{"formula": "Cl4 Eu1 La3 O4", "sg": "P4mm, tetragonal", "xc": "r²SCAN+D3", "formation energy per atom [eV atom⁻¹]": -3.42}
{"formula": "Ge1 K1 P1 Rh2", "sg": "Pnma, orthorhombic", "xc": "r²SCAN+rVV10", "formation energy per atom [eV atom⁻¹]": -0.68}
{"formula": "ordered KI0.5Br0.5", "sg": "R-3m, rhombohedral", "xc": "PBE", "formation energy per atom [eV atom⁻¹]": -1.63}
{"formula": "Au2 Ga1 In2", "sg": "P63/mmc, hexagonal", "xc": "r²SCAN", "formation energy per atom [eV atom⁻¹]": -0.20}
{"formula": "O6 Ti1 V4", "sg": "P-31m, trigonal", "xc": "r²SCAN+U", "formation energy per atom [eV atom⁻¹]": -2.42}
{"formula": "Li1 O4 V2", "sg": "P21, monoclinic", "xc": "r²SCAN+U", "formation energy per atom [eV atom⁻¹]": -2.44}
{"formula": "H3 Ni1 Sr1", "sg": "Pm-3m, cubic", "xc": "r²SCAN", "formation energy per atom [eV atom⁻¹]": -0.46}
{"formula": "Al2 Li14 Si3", "sg": "R-3m, rhombohedral", "xc": "PBE", "formation energy per atom [eV atom⁻¹]": -0.22}
{"formula": "B2 Co3 Ti1", "sg": "P6/mmm, hexagonal", "case": "non-spin-polarized", "xc": "r²SCAN", "formation energy per atom [eV atom⁻¹]": -0.36}
{"formula": "Be1 Ca1 Mg1 N2", "sg": "P4/nmm, tetragonal", "xc": "r²SCAN+rVV10", "formation energy per atom [eV atom⁻¹]": -1.07}
{"formula": "Ga4 Ge2 Mn6 Sc1", "sg": "P6/mmm, hexagonal", "xc": "r²SCAN", "formation energy per atom [eV atom⁻¹]": -0.23}
{"formula": "PtAuZn2", "sg": "P4/mmm", "xc": "PBE", "formation energy per atom [eV atom⁻¹]": -0.38}
{"formula": "C5H5NCl2", "sg": "Cm, monoclinic", "xc": "r²SCAN+D4", "formation energy per atom [eV atom⁻¹]": -0.05}
{"formula": "platinum dibismuthide (PtBi2)", "sg": "I4/mmm, tetragonal", "xc": "PBE", "formation energy per atom [eV atom⁻¹]": -0.12}
{"formula": "Cs1 O8 P2 Ru1", "sg": "P-3m1, trigonal", "xc": "r²SCAN", "formation energy per atom [eV atom⁻¹]": -1.95}
{"formula": "Mn2 Na4 Sr5 Te9", "sg": "I4/mmm, tetragonal", "xc": "r²SCAN", "formation energy per atom [eV atom⁻¹]": -1.47}